Calculated properties

Calculations on CO₂ (space group P4₂/mnm) (at 1 gigapascals) with mBEEF yield a computed band gap of 7.3 eV.
With PET-MAD-S 1.6 (machine-learned potential), we obtain for ordered Hf₀.₅Ti₀.₅As₀.₅P₀.₅ (space group P6₃mc) an elastic modulus C44 of 124.4 GPa, a Poisson's ratio from the Hill-averaged bulk and shear moduli of 0.229, a polycrystalline longitudinal elastic wave velocity v_l of 5.501 km s⁻¹, a polycrystalline shear wave velocity of 3.260 km s⁻¹ and a Debye temperature from elastic wave velocities of 414.5 K.
Calculations on intermetallic CuNb (space group Pm3̄m) with DFT (LDA) yield a computed band gap of 0.0 eV.
With r2SCAN+rVV10, we obtain for Co₃Si (cobalt silicide) (space group P6₃/mmc) (-1.5% [11̄00] uniaxial strain) an atomic volume of 10 Å3/atom.